Relaxed structures from a DFT study of N on O's site in a stack of amorphous HfO2 and amorphous SiO2 between TiN(001) electrodes with 1.7 more O per nm²

They can include metastable forms and reference structures, such as a clean host or a free molecule. Learned potentials proposed many of the starting structures, and made any amorphous part.

A periodic cell (Hf35N66O121Si24Ti65), relaxed in r2SCAN:
311
Lattice="10.79 0 0 0 10.79 0 -0.2897 2.055 31.5144" pbc="T T T"
N 6.382 0.294 0.048
N 5.534 4.419 0.021
N 0.564 7.724 0.008
N 8.86 9.412 0.036
N 2.243 10.225 0.035
N 3.929 1.945 0.052
N 8.054 2.741 0.106
Ti 3.484 4.016 0.142
N 9.698 5.278 0.075
Ti 1 5.695 0.136
Ti 5.115 6.492 0.142
N 7.184 6.881 0.071
Ti 2.645 8.143 0.141
N 4.683 8.552 0.06
Ti 4.309 10.63 0.075
Ti 5.96 2.331 0.166
Ti 6.413 0.265 2.145
N 8.473 0.689 2.1
Ti 10.546 1.099 2.077
N 1.81 1.517 2.081
Ti 3.858 1.907 2.133
N 5.976 2.341 2.129
Ti 8.107 2.751 2.12
N 10.126 3.178 2.085
Ti 1.37 3.54 2.128
N 3.474 4.003 2.12
N 7.629 4.827 2.105
Ti 9.665 5.25 2.12
N 0.975 5.667 2.107
Ti 3.051 6.079 2.125
N 5.14 6.499 2.12
Ti 7.245 6.923 2.124
N 9.282 7.333 2.092
Ti 0.516 7.772 2.136
N 2.631 8.165 2.114
N 6.807 8.988 2.091
Ti 8.873 9.413 2.109
N 0.15 9.828 2.071
Ti 2.204 10.274 2.114
N 4.309 10.647 2.119
Ti 5.593 4.427 2.16
Ti 4.741 8.59 2.151
N 10.535 1.107 4.231
Ti 5.971 2.335 4.223
N 8.047 2.758 4.245
N 1.393 3.589 4.228
Ti 3.465 4.007 4.223
N 5.555 4.42 4.24
N 9.697 5.252 4.23
Ti 0.989 5.677 4.205
N 3.057 6.085 4.246
Ti 5.128 6.499 4.223
N 7.218 6.91 4.243
N 0.567 7.752 4.226
Ti 2.64 8.16 4.231
N 4.732 8.574 4.243
Ti 6.816 8.996 4.225
N 8.875 9.404 4.221
Ti 0.153 9.828 4.246
Ti 4.307 10.652 4.245
N 6.392 11.056 4.245
Ti 8.462 0.692 4.293
Ti 1.817 1.515 4.29
N 3.883 1.931 4.254
Ti 10.112 3.17 4.275
Ti 7.635 4.828 4.27
Ti 9.287 7.326 4.27
N 2.227 10.242 4.252
N 5.963 2.339 6.347
Ti 1.367 3.6 6.338
N 3.462 4.013 6.327
Ti 5.554 4.427 6.317
Ti 9.694 5.256 6.325
N 5.143 6.498 6.329
Ti 0.568 7.753 6.32
N 2.655 8.165 6.34
Ti 4.754 8.571 6.33
Ti 8.882 9.394 6.33
Ti 6.392 11.037 6.343
N 8.46 0.684 6.377
Ti 10.538 1.095 6.365
N 1.806 1.522 6.38
Ti 3.88 1.945 6.404
Ti 8.03 2.765 6.379
N 10.102 3.174 6.392
N 7.624 4.832 6.372
N 0.98 5.678 6.352
Ti 3.075 6.088 6.385
Ti 7.206 6.907 6.378
N 9.291 7.324 6.381
N 6.815 8.986 6.394
N 0.159 9.821 6.375
Ti 2.229 10.234 6.393
N 4.311 10.646 6.37
Ti 8.436 0.652 8.445
Ti 1.756 1.567 8.44
Ti 5.944 2.354 8.431
N 1.357 3.63 8.434
Ti 3.441 4.037 8.377
N 5.528 4.423 8.364
N 9.703 5.241 8.413
Ti 5.169 6.51 8.399
N 0.578 7.755 8.427
Ti 2.661 8.165 8.416
N 4.777 8.588 8.396
N 8.895 9.393 8.408
Ti 4.371 10.584 8.386
N 10.534 1.107 8.527
N 3.864 1.931 8.532
Ti 10.113 3.224 8.453
Ti 7.619 4.777 8.462
Ti 0.929 5.699 8.457
N 3.071 6.091 8.52
N 7.227 6.899 8.544
Ti 9.338 7.315 8.477
Ti 0.132 9.77 8.464
N 6.378 11.045 8.466
N 8.025 2.745 8.595
Ti 6.845 9.043 8.585
N 2.267 10.234 8.66
O 2.922 8.093 10.407
O 8.52 0.686 10.48
O 5.852 2.479 10.452
O 7.583 4.756 10.489
O 5.194 6.458 10.508
O 9.223 7.118 10.524
O 0.209 9.92 10.459
O 1.686 1.891 10.57
O 3.132 4.036 10.551
O 1.023 5.835 10.56
O 7.14 8.897 10.59
Hf 3.862 2.109 10.705
O 10.09 3.036 10.681
Hf 3.254 6.128 10.704
Hf 7.185 6.771 10.765
Hf 7.784 2.74 10.98
Hf 10.604 1.011 11.13
Hf 2.16 9.807 11.061
O 3.963 10.849 11.186
Hf 1.025 3.947 11.447
Hf 10.495 7.101 12.026
Hf 7.9 10.153 12.054
O 1.404 8.222 12.339
O 6.816 1.158 12.47
O 1.309 11.086 12.498
O 10.462 5.089 12.622
O 2.654 5.571 12.607
O 9.401 1.103 12.716
O 3.923 2.17 12.722
O 9.366 8.822 12.732
O 7.145 6.659 12.847
O 7.967 3.481 12.87
O 6.098 9.523 12.923
O 5.105 4.501 13.193
Hf 4.907 11.21 13.226
N 1.353 3.177 13.469
Hf 2.273 7.217 13.845
Hf 6.858 4.844 13.876
O 4.137 7.758 13.869
Hf 3.377 3.953 14.003
Hf 8.026 1.744 14.132
O 10.626 7.071 14.143
Hf 6.099 7.927 14.177
Hf 1.801 1.135 14.3
O 3.341 10.394 14.265
O 8.207 10.406 14.39
Hf 0.03 4.526 14.544
Hf 9.841 8.979 14.767
O 5.959 11.632 14.944
O 1.898 5.513 15.014
O 0.186 10.749 14.983
O 3.529 2.099 15.068
O 9.647 2.895 15.079
O 6.759 3.217 15.205
O 6.027 6.193 15.238
O 7.999 8.116 15.444
O 1.73 8.409 15.421
O 8.481 5.184 15.546
O 5.525 9.095 15.785
O 4.197 4.25 15.875
Hf 3.528 9.235 16.085
O 8.184 1.426 16.27
O 1.265 2.014 16.25
Hf 5.092 2.283 16.293
Hf 7.138 10.308 16.273
Hf 10.246 1.097 16.573
O 3.483 7.075 16.552
O 0.071 5.16 16.674
O 10.31 7.812 16.708
Hf 8.213 3.502 16.8
Hf 1.405 6.769 16.797
Hf 4.984 5.749 16.889
Hf 8.564 6.717 16.886
O 9.215 10.049 16.895
O 3.179 10.907 16.966
O 6.227 3.915 17.546
O 6.078 11.586 17.537
O 6.7 6.788 17.714
O 9.86 2.745 17.768
Hf 2.229 1.562 18.014
O 4.089 2.551 18.135
O 0.507 11.043 18.127
O 1.464 8.445 18.191
O 7.003 9.353 18.165
O 8.714 4.991 18.26
Hf 10.303 9.176 18.402
Hf 0.078 4.281 18.57
O 1.587 5.803 18.635
O 4.139 9.005 18.572
O 4.464 6.234 18.792
O 9.106 7.485 19.008
O 1.511 3.112 19.091
Hf 5.742 7.96 19.087
O 7.516 2.142 19.204
Hf 5.795 3.094 19.337
Hf 7.021 11.012 19.345
Hf 2.503 9.162 19.726
O 8.997 10.349 19.918
O 2.709 11.307 19.897
Hf 2.93 5.729 20.118
Hf 8.429 5.934 20.131
O 5.313 12.013 20.155
O 0.431 9.285 20.387
O 10.168 4.793 20.546
O 7.035 4.345 20.561
O 4.576 4.496 20.648
O 6.306 6.701 20.646
O 6.307 9.401 20.63
O 3.033 7.577 20.724
Si 3.909 11.698 20.909
Si 10.001 10.036 21.179
Si 5.88 5.257 21.29
O 1.733 5.111 21.593
O 4.137 10.261 21.663
O 3.725 2.144 21.935
O 10.582 11.317 21.939
Si 0.293 4.534 21.954
O 8.419 6.241 22.051
Si 5.687 9.83 22.055
O 0.364 2.962 22.294
O 9.281 9.081 22.28
O 6.528 11.144 22.524
O 5.755 5.212 22.884
Si 0.436 1.539 23.011
O 5.649 8.75 23.242
O 10.372 5.181 23.26
O 1.968 11.902 23.361
Si 3.359 1.903 23.523
O 6.567 2.808 23.509
Si 8.935 5.891 23.526
O 0.646 8.484 23.609
Si 9.816 8.656 23.764
Si 6.223 12.056 23.85
O 3.192 9.21 24.04
Si 6.414 4.325 24.086
O 4.621 11.873 24.141
O 9.138 7.297 24.294
O 7.881 4.958 24.351
O 10.481 12.204 24.438
O 3.19 3.209 24.456
Si 4.62 8.577 24.479
Si 1.758 8.894 24.718
O 4.343 7.018 24.805
O 9.537 9.809 24.855
O 7.091 11.493 25.049
O 5.414 4.275 25.364
Si -0.225 10.92 25.449
O 1.24 10.217 25.47
Si 3.863 3.931 25.763
O 1.961 7.666 25.761
O 5.141 9.21 25.878
O 2.98 5.245 26.08
Si 3.298 6.801 26.051
Si 7.162 11.591 26.671
O 10.252 11.362 26.938
O 7.876 2.217 26.967
O 3.771 3.13 27.152
O 7.869 10.217 27.153
O 5.629 11.74 27.192
O 4.003 7.387 27.399
Si 4.919 8.737 27.44
O 8.215 4.818 27.591
O 8.671 7.508 27.612
O 1.707 12.451 27.636
O 10.188 3.023 27.827
Si 8.587 3.275 27.975
Si 0.125 12.376 28.019
Si 7.907 8.891 28.11
O 6.319 8.48 28.163
O 4.167 9.905 28.299
Si 2.837 2.562 28.363
Si 8.536 6.132 28.524
Si 5.003 11.289 28.614
O 3.933 12.407 29.211
O 2.096 3.532 29.398
O 9.801 5.652 29.441
O 8.096 2.923 29.471
O 8.672 9.296 29.471
O -0.082 11.812 29.495
O 7.34 6.504 29.559
O 6.241 11.07 29.585
Ti 8.15 2.775 31.286
Ti 1.612 3.584 31.259
Ti 9.891 5.274 31.262
Ti 8.955 9.357 31.278
Ti -0.134 11.853 31.336
Ti 7.289 6.851 31.365
Ti 6.504 11.068 31.441
N 10.273 3.193 31.505
N 1.133 5.645 31.501
N 2.768 8.137 31.492

A periodic cell (Hf35N66O121Si24Ti65), relaxed in r2SCAN:
311
Lattice="10.79 0 0 0 10.79 0 -0.2897 2.055 31.5144" pbc="T T T"
N 10.611 1.167 0.002
N 5.587 4.445 0.028
N 0.615 7.749 0.018
N 8.907 9.435 0.042
N 2.298 10.248 0.038
N 6.436 0.318 0.052
N 3.984 1.972 0.054
N 8.107 2.766 0.109
Ti 3.535 4.042 0.149
N 9.75 5.302 0.08
Ti 1.053 5.722 0.145
N 7.238 6.906 0.079
Ti 2.698 8.17 0.149
N 4.736 8.575 0.07
Ti 4.36 10.654 0.083
Ti 6.013 2.359 0.169
Ti 5.167 6.518 0.151
N 8.526 0.715 2.106
Ti 10.594 1.131 2.076
N 1.862 1.546 2.08
Ti 3.914 1.942 2.135
N 6.03 2.368 2.133
Ti 8.161 2.779 2.126
N 10.179 3.206 2.095
Ti 1.423 3.57 2.135
N 3.527 4.031 2.129
N 7.682 4.853 2.113
Ti 9.719 5.277 2.127
N 1.027 5.694 2.117
Ti 3.105 6.104 2.134
N 5.194 6.526 2.131
Ti 7.299 6.948 2.132
N 9.335 7.359 2.101
Ti 0.565 7.791 2.142
N 2.685 8.19 2.119
N 6.86 9.013 2.098
Ti 8.925 9.438 2.119
N 0.201 9.855 2.077
Ti 2.254 10.302 2.127
N 4.365 10.675 2.118
Ti 6.47 0.292 2.151
Ti 5.646 4.455 2.167
Ti 4.8 8.614 2.157
N 6.447 0.294 4.246
N 10.59 1.137 4.237
Ti 6.028 2.367 4.23
N 1.447 3.621 4.241
Ti 3.519 4.04 4.231
N 5.609 4.45 4.249
N 9.751 5.281 4.24
Ti 1.042 5.708 4.213
Ti 5.182 6.527 4.232
N 0.622 7.78 4.233
Ti 2.696 8.185 4.233
N 4.785 8.602 4.248
Ti 6.869 9.021 4.237
N 8.931 9.431 4.232
Ti 0.206 9.852 4.239
N 2.282 10.271 4.235
Ti 4.364 10.684 4.232
Ti 8.52 0.723 4.302
Ti 1.868 1.55 4.28
N 3.938 1.963 4.254
N 8.102 2.786 4.252
Ti 10.165 3.201 4.29
Ti 7.69 4.856 4.283
N 3.111 6.116 4.262
N 7.272 6.938 4.252
Ti 9.341 7.352 4.282
N 6.019 2.37 6.348
N 3.516 4.051 6.342
Ti 5.599 4.464 6.33
Ti 9.758 5.287 6.342
N 5.196 6.53 6.345
Ti 0.63 7.787 6.331
Ti 4.801 8.592 6.334
Ti 8.94 9.422 6.344
Ti 2.283 10.269 6.339
Ti 6.458 11.063 6.339
N 8.52 0.71 6.381
Ti 10.595 1.118 6.383
N 1.862 1.558 6.369
Ti 3.934 1.988 6.404
Ti 8.086 2.791 6.388
N 10.16 3.204 6.399
Ti 1.426 3.642 6.353
N 7.679 4.861 6.377
N 1.036 5.713 6.367
Ti 3.128 6.118 6.408
Ti 7.261 6.939 6.389
N 9.348 7.354 6.392
N 2.711 8.198 6.359
N 6.869 9.012 6.402
N 0.219 9.85 6.385
N 4.368 10.68 6.36
Ti 8.501 0.659 8.441
Ti 1.828 1.567 8.419
Ti 5.998 2.37 8.426
Ti 3.491 4.089 8.405
N 5.579 4.455 8.376
N 9.762 5.272 8.43
Ti 5.205 6.546 8.423
N 0.639 7.792 8.442
N 4.815 8.627 8.419
N 8.968 9.42 8.425
N 2.321 10.285 8.438
Ti 4.396 10.616 8.362
N 3.916 1.965 8.523
Ti 10.173 3.26 8.454
N 1.412 3.673 8.461
Ti 7.667 4.811 8.453
Ti 0.994 5.759 8.474
Ti 9.397 7.356 8.484
Ti 2.716 8.242 8.464
Ti 0.257 9.793 8.483
N 6.428 11.069 8.456
N 10.604 1.11 8.577
N 8.078 2.768 8.598
N 3.126 6.144 8.589
N 7.28 6.925 8.551
Ti 6.877 9.069 8.572
O 5.911 2.452 10.431
O 8.578 0.693 10.471
O 7.626 4.774 10.492
O 5.241 6.515 10.512
O 9.281 7.15 10.535
O 2.872 8.187 10.495
O 1.735 1.949 10.583
O 3.201 4.093 10.594
O 1.079 5.922 10.595
O 7.184 8.913 10.576
O 0.561 9.913 10.55
Hf 3.882 2.126 10.671
O 10.113 3.034 10.657
Hf 3.306 6.23 10.809
Hf 7.239 6.786 10.767
Hf 7.833 2.773 10.922
Hf -0.093 0.996 11.033
O 3.92 10.858 11.239
Hf 1.036 3.998 11.368
Hf 2.24 9.708 11.708
Hf 7.935 10.168 12.019
Hf 10.499 7.074 12.071
O 6.88 1.13 12.522
O 10.387 5.101 12.54
O 4.234 2.243 12.644
O 9.498 1 12.68
O 2.622 5.535 12.68
O 1.423 8.087 12.679
O 9.424 8.864 12.685
O 1.259 11.234 12.654
O 8.072 3.466 12.858
O 7.259 6.625 12.853
O 6.145 9.493 12.891
O 5.152 4.597 13.076
Hf 4.915 11.148 13.148
N 1.345 3.335 13.322
O 4.323 7.431 13.436
Hf 3.456 3.787 13.756
Hf 6.871 4.761 13.866
O 3.4 9.977 13.96
Hf 8.218 1.751 14.064
Hf 2.521 7.06 14.053
Hf 6.114 7.858 14.084
O 10.233 6.936 14.217
Hf 1.188 1.574 14.337
O 8.139 10.382 14.406
Hf 10.604 4.717 14.505
Hf 9.734 8.94 14.71
O 3.174 1.944 14.8
O 10.042 2.672 14.824
O 5.663 11.508 14.989
O 1.59 5.547 15.13
O 6.686 3.127 15.162
O 6.081 6.133 15.233
O -0.086 10.727 15.17
O 1.615 8.469 15.424
O 8.468 4.965 15.536
O 7.925 8.163 15.504
O 4.097 4.091 15.713
O 5.395 8.991 15.699
Hf 3.438 9.394 15.955
O 8.179 1.449 16.123
O 3.415 7.053 16.148
Hf 6.964 10.298 16.19
Hf 4.657 2.031 16.256
O 1.179 1.986 16.46
Hf 4.884 5.67 16.745
O 10.135 8.064 16.734
O 10.49 5.528 16.799
Hf 8.53 6.636 16.845
Hf 1.211 6.911 16.804
O 3.317 11.163 16.823
Hf 10.128 11.859 16.754
Hf 7.845 3.351 16.94
O 8.796 10.36 17.511
O 6.018 11.649 17.451
O 9.74 2.863 17.616
O 5.974 3.965 17.562
O 6.596 6.728 17.704
O 6.657 9.324 18.08
Hf 2.087 1.56 18.19
O 3.916 2.549 18.21
O 0.483 10.942 18.24
O 8.503 4.938 18.299
O 1.291 8.349 18.32
O 3.903 9.001 18.45
O 1.53 5.684 18.503
Hf -0.115 4.348 18.555
O 4.247 6.251 18.578
Hf 10.128 9.171 18.562
O 7.454 2.197 18.934
O 8.988 7.437 18.997
Hf 5.527 7.914 19
O 1.25 3.07 19.145
Hf 7.084 10.938 19.19
Hf 5.662 3.033 19.301
Hf 2.401 9.122 19.766
Hf 2.827 5.697 20.016
O 2.708 11.255 19.958
Hf 8.22 5.92 20.109
O 8.92 10.322 20.093
O 5.356 11.921 20.098
O 4.432 4.474 20.546
O 9.998 4.769 20.525
O 0.341 9.225 20.499
O 6.887 4.25 20.583
O 6.128 6.616 20.57
O 6.303 9.337 20.557
O 3.067 7.532 20.665
Si 3.972 11.618 20.912
Si 5.726 5.187 21.261
Si 9.953 10.014 21.322
O 1.589 5.135 21.474
O 4.177 10.19 21.662
O 3.817 2.087 21.921
Si 0.175 4.53 21.901
O 8.284 6.293 22.028
Si 5.74 9.756 22.012
O 10.573 11.315 21.997
O 0.306 2.977 22.316
O 9.235 9.084 22.424
O 6.545 11.081 22.518
O 5.606 5.126 22.851
Si 0.435 1.56 23.042
O 10.272 5.208 23.194
O 5.678 8.685 23.214
O 1.982 11.928 23.319
Si 3.395 1.878 23.511
O 6.536 2.763 23.476
Si 8.84 5.912 23.485
O 0.634 8.429 23.678
Si 6.232 12.005 23.837
Si 9.81 8.618 23.876
Si 6.353 4.28 24.042
O 3.206 9.153 24.01
O 4.629 11.821 24.144
O 7.798 4.954 24.283
O 9.084 7.263 24.336
O 3.215 3.185 24.44
Si 4.645 8.54 24.455
O 10.515 12.192 24.483
Si 1.788 8.868 24.736
O 4.37 6.985 24.806
O 9.582 9.775 24.968
O 7.121 11.49 25.043
O 5.415 4.241 25.36
O 1.303 10.22 25.46
Si -0.17 10.908 25.496
Si 3.867 3.908 25.763
O 2.007 7.664 25.8
O 5.16 9.193 25.85
O 2.994 5.229 26.079
Si 3.338 6.781 26.066
Si 7.2 11.605 26.667
O 7.918 2.23 26.957
O 10.312 11.345 26.983
O 3.795 3.115 27.151
O 7.909 10.237 27.159
O 5.669 11.749 27.19
O 4.064 7.368 27.402
Si 4.964 8.732 27.423
O 8.266 4.835 27.591
O 8.727 7.526 27.614
O 1.746 12.448 27.657
O 10.23 3.029 27.82
Si 8.63 3.288 27.971
Si 0.168 12.387 28.046
O 6.369 8.486 28.138
Si 7.956 8.907 28.11
O 4.215 9.903 28.282
Si 2.876 2.56 28.379
Si 8.588 6.149 28.527
Si 5.046 11.288 28.612
O 3.978 12.405 29.215
O 2.146 3.542 29.407
O 9.853 5.671 29.442
O 8.142 2.938 29.469
O 8.715 9.315 29.473
O -0.043 11.841 29.523
O 7.394 6.527 29.561
O 6.282 11.073 29.586
Ti 8.199 2.799 31.288
Ti 1.666 3.607 31.277
Ti 9.945 5.302 31.266
Ti 9.003 9.382 31.28
Ti 7.343 6.875 31.37
Ti 6.557 11.091 31.444
Ti -0.081 11.873 31.363
N 1.186 5.673 31.505
N 2.821 8.164 31.499

A periodic cell (Hf35N66O121Si24Ti65), relaxed in HSE06:
311
Lattice="10.79 0 0 0 10.79 0 -0.2897 2.055 31.5144" pbc="T T T"
N 10.554 1.144 0.034
N 1.422 3.582 0.033
N 6.367 0.296 0.07
N 3.909 1.949 0.069
N 8.046 2.763 0.14
N 5.528 4.435 0.054
N 9.688 5.294 0.12
N 7.181 6.865 0.132
N 0.554 7.733 0.054
N 4.659 8.559 0.103
N 8.857 9.421 0.064
N 2.246 10.249 0.094
Ti 4.312 10.625 0.118
Ti 5.944 2.31 0.211
Ti 3.463 4.045 0.18
Ti 1.027 5.712 0.182
Ti 5.056 6.508 0.183
Ti 2.627 8.128 0.181
N 8.458 0.7 2.123
Ti 10.555 1.092 2.114
N 1.801 1.528 2.106
Ti 3.843 1.919 2.143
Ti 8.109 2.758 2.129
N 10.117 3.187 2.09
N 3.466 4.008 2.142
N 7.622 4.824 2.119
N 0.962 5.672 2.129
Ti 3.052 6.076 2.108
N 5.133 6.507 2.143
Ti 7.232 6.915 2.124
N 9.278 7.346 2.105
N 2.618 8.175 2.13
N 6.795 8.999 2.093
N 0.136 9.834 2.074
Ti 2.195 10.313 2.144
N 4.308 10.653 2.137
Ti 6.398 0.299 2.168
N 5.967 2.352 2.153
Ti 1.351 3.515 2.169
Ti 5.614 4.438 2.197
Ti 9.62 5.27 2.154
Ti 0.503 7.806 2.183
Ti 4.754 8.592 2.188
Ti 8.845 9.407 2.157
N 10.523 1.121 4.236
Ti 5.952 2.304 4.194
N 8.037 2.774 4.241
N 1.391 3.595 4.222
Ti 3.452 4.042 4.221
N 5.535 4.429 4.244
N 9.69 5.25 4.222
Ti 1.02 5.705 4.204
Ti 5.079 6.528 4.213
N 7.211 6.915 4.239
N 0.547 7.761 4.218
N 4.717 8.584 4.243
Ti 6.829 9.036 4.212
N 8.872 9.414 4.223
Ti 0.113 9.823 4.232
N 6.385 11.055 4.248
Ti 8.401 0.726 4.332
Ti 1.843 1.526 4.318
N 3.869 1.941 4.262
Ti 10.108 3.196 4.281
Ti 7.602 4.803 4.295
N 3.056 6.098 4.255
Ti 9.307 7.301 4.3
Ti 2.6 8.139 4.253
N 2.217 10.252 4.25
Ti 4.345 10.66 4.262
Ti 10.559 1.086 6.345
N 5.956 2.345 6.339
Ti 1.338 3.572 6.299
N 3.455 4.024 6.308
Ti 5.575 4.459 6.284
Ti 9.648 5.277 6.28
N 0.971 5.689 6.341
N 5.13 6.507 6.303
Ti 0.576 7.789 6.268
N 2.651 8.175 6.331
Ti 4.757 8.561 6.294
Ti 8.858 9.378 6.293
Ti 6.372 11.047 6.325
N 8.453 0.687 6.362
N 1.798 1.542 6.367
Ti 3.843 1.975 6.412
Ti 8.03 2.783 6.38
N 10.086 3.184 6.391
N 7.618 4.842 6.371
Ti 3.12 6.079 6.406
Ti 7.156 6.901 6.384
N 9.278 7.328 6.38
N 6.807 9 6.391
N 0.145 9.825 6.383
Ti 2.214 10.285 6.356
N 4.298 10.654 6.357
Ti 3.439 4.059 8.346
N 5.514 4.436 8.335
Ti 4.404 10.588 8.34
Ti 8.384 0.693 8.398
Ti 1.77 1.573 8.396
Ti 5.92 2.334 8.412
Ti 10.122 3.274 8.414
N 1.353 3.635 8.4
Ti 7.593 4.744 8.424
N 9.692 5.241 8.387
Ti 0.936 5.713 8.414
Ti 5.142 6.543 8.369
Ti 9.363 7.283 8.433
N 0.568 7.776 8.4
Ti 2.61 8.174 8.373
N 4.775 8.6 8.358
N 8.894 9.4 8.374
Ti 0.061 9.763 8.446
N 10.538 1.111 8.496
N 3.856 1.938 8.514
N 3.058 6.113 8.493
N 7.221 6.91 8.509
N 6.369 11.057 8.454
N 8.02 2.757 8.581
Ti 6.857 9.081 8.583
N 2.265 10.249 8.612
O 2.904 8.115 10.349
O 8.51 0.695 10.438
O 5.844 2.479 10.416
O 7.568 4.763 10.446
O 0.21 9.925 10.403
O 1.677 1.909 10.53
O 3.121 4.055 10.522
O 1.02 5.84 10.518
O 5.185 6.486 10.48
O 9.218 7.124 10.478
O 7.137 8.912 10.537
O 10.091 3.053 10.637
Hf 3.844 2.128 10.671
Hf 3.246 6.147 10.652
Hf 7.174 6.77 10.711
Hf 7.774 2.749 10.939
Hf 2.162 9.83 11.02
Hf 10.592 1.026 11.056
O 3.956 10.869 11.155
Hf 1.024 3.96 11.414
Hf 10.493 7.115 11.978
Hf 7.901 10.168 12.027
O 1.404 8.234 12.289
O 6.818 1.165 12.441
O 1.288 11.108 12.442
O 10.475 5.109 12.583
O 2.687 5.611 12.577
O 9.39 1.103 12.656
O 3.918 2.182 12.69
O 9.358 8.822 12.699
O 7.957 3.49 12.828
O 7.125 6.673 12.807
O 6.096 9.533 12.886
O 5.111 4.501 13.179
Hf 4.925 11.243 13.19
N 1.365 3.209 13.443
Hf 6.861 4.862 13.845
Hf 2.252 7.225 13.805
O 4.107 7.845 13.947
Hf 3.386 3.97 13.992
Hf 8.051 1.758 14.092
O 10.655 7.083 14.094
Hf 6.117 7.947 14.163
O 3.323 10.437 14.196
Hf 1.793 1.166 14.25
O 8.203 10.41 14.359
Hf 0.044 4.566 14.515
Hf 9.835 8.986 14.733
O 0.171 10.757 14.938
O 5.96 11.653 14.923
O 3.534 2.121 15.045
O 9.665 2.932 15.03
O 1.924 5.534 14.988
O 6.789 3.234 15.169
O 6.019 6.208 15.203
O 8.015 8.112 15.406
O 1.722 8.397 15.402
O 8.501 5.217 15.512
O 5.565 9.121 15.762
O 4.226 4.264 15.865
Hf 3.547 9.23 15.924
O 8.218 1.44 16.209
O 1.294 1.95 16.232
Hf 5.117 2.311 16.267
Hf 7.151 10.345 16.272
Hf 10.267 1.079 16.561
O 0.11 5.159 16.647
O 3.505 7.121 16.573
Hf 8.25 3.527 16.731
O 10.318 7.817 16.695
Hf 1.427 6.788 16.803
Hf 4.992 5.775 16.881
Hf 8.567 6.734 16.879
O 9.212 10.052 16.891
O 3.207 10.817 16.953
O 6.266 3.885 17.53
O 6.138 11.637 17.536
O 9.862 2.741 17.72
O 6.698 6.791 17.683
Hf 2.273 1.49 17.992
O 4.11 2.515 18.101
O 0.514 11.01 18.109
O 8.744 4.995 18.221
O 1.45 8.4 18.238
O 6.996 9.362 18.162
Hf 10.307 9.168 18.411
Hf 0.111 4.252 18.535
O 1.624 5.753 18.613
O 4.483 6.225 18.797
O 4.177 9.002 18.758
O 1.516 3.051 19.025
O 9.091 7.47 18.989
Hf 5.776 7.948 19.112
O 7.536 2.095 19.297
Hf 5.827 3.049 19.316
Hf 7.028 10.985 19.375
Hf 2.497 9.106 19.781
O 9.001 10.325 19.943
O 2.71 11.272 19.912
Hf 2.946 5.679 20.114
Hf 8.456 5.898 20.117
O 5.304 11.983 20.157
O 0.412 9.259 20.4
O 7.064 4.325 20.534
O 10.191 4.763 20.519
O 4.614 4.457 20.627
O 6.334 6.667 20.644
O 6.344 9.382 20.675
O 2.962 7.496 20.771
Si 3.911 11.663 20.92
Si 10 10.013 21.205
Si 5.911 5.221 21.275
O 1.753 4.997 21.566
O 4.149 10.236 21.687
O 3.724 2.106 21.949
Si 0.295 4.49 21.939
O 8.441 6.212 22.035
O -0.186 11.278 21.966
Si 5.696 9.814 22.085
O 0.293 2.928 22.314
O 9.29 9.07 22.319
O 6.527 11.124 22.569
O 5.777 5.17 22.867
Si 0.421 1.517 23.04
O 10.398 5.18 23.235
O 5.645 8.738 23.274
O 1.959 11.925 23.401
Si 3.363 1.899 23.54
O 6.58 2.783 23.541
Si 8.953 5.869 23.511
O 0.65 8.46 23.651
Si 9.823 8.633 23.797
Si 6.223 12.039 23.889
Si 6.429 4.306 24.088
O 3.189 9.19 24.075
O 4.62 11.87 24.167
O 7.9 4.936 24.335
O 9.143 7.266 24.295
O 3.212 3.21 24.467
Si 4.619 8.565 24.508
O 10.466 12.16 24.464
O 4.347 7.007 24.836
Si 1.76 8.871 24.756
O 9.546 9.768 24.905
O 7.083 11.489 25.1
O 5.428 4.272 25.368
O 1.243 10.194 25.505
Si -0.222 10.891 25.487
Si 3.88 3.923 25.778
O 1.969 7.648 25.801
O 5.135 9.198 25.906
O 3 5.234 26.107
Si 3.309 6.789 26.083
Si 7.166 11.585 26.719
O 7.874 2.211 27.023
O 10.269 11.348 26.975
O 3.774 3.119 27.166
O 7.882 10.219 27.209
O 5.639 11.724 27.245
O 4.014 7.374 27.429
Si 4.926 8.725 27.465
O 8.234 4.817 27.646
O 8.69 7.506 27.672
O 1.707 12.448 27.673
O 10.185 3.005 27.873
Si 8.589 3.27 28.025
Si 0.13 12.363 28.061
O 6.33 8.471 28.178
Si 7.914 8.886 28.155
O 4.176 9.887 28.332
Si 2.845 2.556 28.383
Si 8.55 6.13 28.578
Si 5 11.271 28.657
O 3.93 12.397 29.235
O 2.107 3.523 29.424
O 8.095 2.931 29.521
O 9.8 5.657 29.512
O 8.66 9.287 29.528
O -0.069 11.813 29.545
O 7.342 6.507 29.599
O 6.221 11.054 29.645
Ti 8.135 2.784 31.325
Ti 1.651 3.596 31.273
Ti 9.893 5.277 31.324
Ti 8.974 9.341 31.317
Ti 7.256 6.838 31.384
Ti -0.183 11.867 31.375
N 2.762 8.148 31.468
Ti 6.52 11.122 31.483
